First-principles data

| compound | symmetry | case | method | remark | result |
|---|---|---|---|---|---|
| 2H-tungsten(IV) selenide | P63/mmc, hexagonal | oxygen replacing selenium, 2H polytype, at the measured lattice, charge 0, atom: W with 1 O at 2.08 Å and 5 Se at 2.52 to 2.54 Å, 2.1 Å from the defect | r2SCAN ΔSCF | such values missed their lab check, which had only other elements | W 4f BE shift vs. pristine crystal 0.29 eV; initial-state component of the tungsten 4f XPS chemical shift, referenced to the defect-free host 0.29 eV; final-state term of the W 4f CLS (referenced to the defect-free bulk) 0.00 eV |
| 2H-tungsten disulphide | - | complex formed by the sulfur vacancy and the tungsten vacancy, 2H polytype, at the measured lattice, charge 0, atom: W with 5 S at 2.28 to 2.42 Å, 2.3 Å from the defect | PBEsol ΔSCF on r2SCAN geometries | such values missed their lab check, which had only other elements; less sure, as charge may have moved towards the hole | W 4f BE shift vs. pristine crystal 0.05 eV |